DFT results

Nb, film with its surfaces parallel to the (001) planes, about 14 Å thick, with Ta for the outermost Nb
functional: LDA
WF: 4.99 eV

Ir3Cu2 (R-3m, No. 166), (10-11) face, 9.2 Å film
functional: PBEsol
WF: 5.17 eV

Ba3Ag4Sn2 (C2/m, No. 12), (110) face, 8.9 Å film
functional: MS-PBEl
WF: 3.21 eV

Pd2Cu (I4/mmm, No. 139), (101) face, 13.2 Å film
functional: MGGAC
WF: 4.78 eV

BaIrNiCu (R3m), (11-20) surface, 4.2 Å film
functional: HSE06
remark: doubtful
WF: 3.61 eV

Ni2Ga2Al, film with its surfaces parallel to the (11-20) planes, about 8 Å thick (on the ordered crystal's own axes), with In for the outermost Al
functional: HISS
WF: 4.68 eV

IrIn2, film with its surfaces parallel to the (110) planes, about 9 Å thick
functional: PBEsol
WF: 4.38 eV

La3Al3Si (Imm2, No. 44), (010) face, 4.4 Å film
functional: PBEsol
WF: 3.18 eV

PdAuAl4, film with its surfaces parallel to the (101) planes, about 14 Å thick ({111} on the underlying cubic axes)
functional: r2SCAN
WF: 4.40 eV

Nb3WMo2 (Cm, No. 8), (010) face, 9.6 Å film
functional: r2SCAN+SOC
WF: 3.89 eV

PdSn (P63/mmc), (10-10) surface, 10.6 Å film
functional: PBEsol
WF: 4.38 eV

Pt4Cu (I4/m), (110) surface, 8.6 Å film
functional: PBEsol
WF: 5.50 eV

WB2 (R-3m, No. 166), (11-20) face, 7.5 Å film
functional: HSE06
WF: 4.93 eV

Ir7Rh2 (P-31m), (11-20) surface, 9.4 Å film
functional: r2SCAN
WF: 5.25 eV

Pd4Au5 (I4/mmm), (100) surface, 8.5 Å film
functional: HSE06
WF: 5.05 eV

Sc6In2O (Fm-3m), (111) surface, 15.4 Å film
functional: PBEsol
WF: 3.90 eV